DFT results

With r2SCAN-D4/SMD//B3LYP-D4 with no outer waters, we obtain for the aqueous speciation reaction [TaO(OH)₃(H₂O)₂] + NH₃ = [TaO(NH₃)(OH)₃(H₂O)] + H₂O (remark: not checked against measurements, and ωB97M-V/SMD's mean absolute error on binding constants is 8.1 log units) a decadic logarithm of Keq at 25 °C of 3.7.

Calculations on the reaction of [Ti(OH)₄(H₂O)₂] with C₆H₆O₂ in water to give [Ti(C₆H₄O₂)(OH)₂(H₂O)₂] and 2 H₂O (ligand, in any protonation state: catecholate) with ωB97M-V/SMD//B3LYP-D4 with 12 explicit outer waters plus a DLPNO-CCSD(T) correction found without them (remark: not checked against measurements, and ωB97M-V/SMD's mean absolute error on binding constants is 1.8 log units) yield a decadic logarithm of Keq at 25 °C of 8.9.

Calculations on the formation of [WF₇]⁻ and H₂O from [WF₆(OH)]⁻ and HF in aqueous media with ωB97M-V/SMD//B3LYP-D4 with no outer waters (remark: not checked against measurements, and ωB97M-V/SMD's mean absolute error on binding constants is 8.1 log units) yield a decadic logarithm of Keq at 25 °C of 2.1 and a standard Gibbs energy of reaction (ΔrG°) at 25 °C of -12.0 kJ mol⁻¹.

With PBE0-D3(BJ)/SMD//B3LYP-D4 with 12 explicit outer waters, we obtain for the reaction [VO(OH)₃] + H₂O₂ ⇌ [VO(O₂)(OH)(H₂O)₂] in aqueous solution (ligand, in any protonation state: peroxide) (remark: not checked against measurements, and ωB97M-V/SMD's mean absolute error on binding constants is 1.8 log units) a decadic logarithm of Keq at 25 °C of 2.5.

With DLPNO-CCSD(T)/CBS//B3LYP-D4 plus ωB97M-V/SMD solvation with no outer waters, we obtain for the aqueous equilibrium [Ta(O2)(OH)4(H2O)]⁻ + H2O2 ⇌ [Ta(O2)2(OH)2(H2O)]⁻ + 2 H2O (ligand, in any protonation state: peroxide) (remark: not checked against measurements, and ωB97M-V/SMD's mean absolute error on binding constants is 8.1 log units) a decadic logarithm of Keq at 25 °C of 8.6.

Calculations on the substitution of NH₃ for H₂O in aqueous [RuO(H₂O)₅]²⁺ to form [RuO(NH₃)(H₂O)₄]²⁺ with LC-ωPBE-D3(BJ)/SMD//B3LYP-D4 with no outer waters (remark: not checked against measurements, and ωB97M-V/SMD's mean absolute error on binding constants is 8.1 log units) yield a decadic logarithm of Keq at 25 °C of 13.4.

Calculations on the aqueous equilibrium [Hf(OH)2(H2O)6]²⁺ + C2H5NO2 ⇌ [Hf(C2H5NO2)(OH)2(H2O)3]²⁺ + 3 H2O (ligand, in any protonation state: glycinate) with r2SCAN-D4/SMD//B3LYP-D4 with 12 explicit outer waters (remark: not checked against measurements, and ωB97M-V/SMD's mean absolute error on binding constants is 1.8 log units) yield a decadic logarithm of Keq at 25 °C of 5.0.

Calculations on the aqueous equilibrium [TaO(OH)3(H2O)2] + C4H7NO4 ⇌ [Ta(C4H5NO4)(OH)3] + 3 H2O (ligand, in any protonation state: iminodiacetate) with PBE0-D3(BJ)/SMD//B3LYP-D4 with 12 explicit outer waters (remark: not checked against measurements, and ωB97M-V/SMD's mean absolute error on binding constants is 1.8 log units) yield a decadic logarithm of Keq at 25 °C of 7.4.

Calculations on the reaction of [Ti(OH)₄(H₂O)₂] with C₆H₁₃NO₄ in water to give [Ti(C₆H₁₁NO₄)(OH)₂] and 4 H₂O (ligand, in any protonation state: bicinate) with r2SCAN-D4/SMD//B3LYP-D4 with no outer waters (remark: not checked against measurements, and ωB97M-V/SMD's mean absolute error on binding constants is 8.1 log units) yield a decadic logarithm of Keq at 25 °C of 12.4.

With ωB97M-V/C-PCM//B3LYP-D4 with no outer waters, we obtain for the solution-phase equilibrium C₂H₂O₄ + [Zr(OH)₂(H₂O)₆]²⁺ ⇌ [Zr(C₂O₄)(H₂O)₆]²⁺ + 2 H₂O (solvent: water) (ligand, in any protonation state: oxalate) (remark: not checked against measurements, and ωB97M-V/SMD's mean absolute error on binding constants is 8.1 log units) a decadic logarithm of Keq at 25 °C of 5.6.

Calculations on the aqueous speciation reaction [NbO(O₂)(OH)(H₂O)₃] + H₂O₂ = [Nb(O₂)₂(OH)(H₂O)₃] + H₂O (ligand, in any protonation state: peroxide) with LC-ωPBE-D3(BJ)/SMD//B3LYP-D4 with no outer waters (remark: not checked against measurements, and ωB97M-V/SMD's mean absolute error on binding constants is 8.1 log units) yield a decadic logarithm of Keq at 25 °C of 2.4.

With PBE0-D3(BJ)/SMD//B3LYP-D4 with no outer waters, we obtain for the aqueous equilibrium [Si(OH)4] + C2H6O2 ⇌ [Si(C2H5O2)(OH)3] + H2O (ligand, in any protonation state: ethylene glycol) (remark: not checked against measurements, and ωB97M-V/SMD's mean absolute error on binding constants is 8.1 log units) a decadic logarithm of Keq at 25 °C of -1.8.